Computed values

Calculations on demicheleite-(Cl) (bismuth sulfide chloride) with r²SCAN shifted to the HSE06 gap with spin–orbit coupling yield a calculated onset energy in excess of the band gap Eg of 0.38 eV, a lowest photon energy with direct absorption coefficient α_dir ≥ 10 μm⁻¹ of 2.91 eV, a direct-transition absorption coefficient α(589 nm) of 0.12 per μm and a theoretical maximum power conversion efficiency of a 0.5 μm thick solar cell from direct absorption of 14.6 %.
Calculations on F5Mn3O (P1, triclinic) with r²SCAN+U shifted to the HSE06 gap yield a calculated onset energy in excess of the band gap Eg of 0.06 eV, a lowest photon energy with direct absorption coefficient α_dir ≥ 10 μm⁻¹ of 1.97 eV and a theoretical maximum power conversion efficiency of a 0.5 μm thick solar cell from direct absorption of 26.4 %.
With r²SCAN+U shifted to the HSE06 gap, we obtain for CuFeNa2O4 (P2/m, monoclinic) a calculated onset energy in excess of the band gap Eg of 0.75 eV, a lowest photon energy with direct absorption coefficient α_dir ≥ 10 μm⁻¹ of 2.74 eV, a direct-transition absorption coefficient α(589 nm) of 0.35 per μm and a theoretical maximum power conversion efficiency of a 0.5 μm thick solar cell from direct absorption of 11.5 %.
Calculations on La3Re2O10 (C2/m) with r²SCAN shifted to the HSE06 gap yield a calculated onset energy in excess of the band gap Eg of 0.16 eV, a lowest photon energy with direct absorption coefficient α_dir ≥ 10 μm⁻¹ of 1.42 eV and a theoretical maximum power conversion efficiency of a 0.5 μm thick solar cell from direct absorption of 23.6 %.